Calculated properties

formula & case & functional & remark & deformation energy of the substrate [eV] & adsorbate contribution to the deformation energy [eV] & E_int between the deformed adsorbate and surface [eV] & non-local van der Waals contribution to the adsorption energy [eV] \\
\hline
Ge(OEt)4 adsorbed on α-cristobalite SiO2(101) with 4.9 single silanols per nm² & coverage 0.61 per nm², intact & r²SCAN+rVV10 & - & 0.32 & 0.22 & -1.78 & -0.51 \\
SiMe3(NHSiMe3) adsorbed on amorphous Al2O3 with 7.2 F per nm² & 0.45 intact molecules per nm² & r²SCAN+rVV10 & one small patch, and a learned potential made the glass; the surface is metastable, as it has a lower form; a bond of the surface opens & 1.32 & 0.66 & -3.70 & -0.56 \\
imidazole adsorbed on amorphous HfO2 with 6.7 OH per nm² & 0.84 intact molecules per nm² & r²SCAN+rVV10 & one small patch, and a learned potential made the glass & 0.35 & 0.04 & -1.91 & -0.45 \\
W(NtBu)2(NMe2)2 adsorbed on TiN(111), with a full layer of NH in the places of the next N & coverage 0.68 per nm², intact & r²SCAN+rVV10 & an idealized termination & 0.02 & 0.02 & -1.00 & -0.80 \\